Al4Cu (space group I4/mmm, #139) by PBEsol => shear modulus μ 42 GPa, Young's modulus 111 GPa
O4ReW (space group P21212, #18) by r²SCAN+U => shear modulus μ 150 GPa, Young's modulus 379 GPa
O5Ra3S2Sn2 (space group I4/mmm, #139) by r²SCAN+rVV10 => shear modulus μ 46 GPa, Young's modulus 116 GPa
O9Ti2V2 (space group C2/c, #15) by r²SCAN+U => shear modulus μ 86 GPa, Young's modulus 219 GPa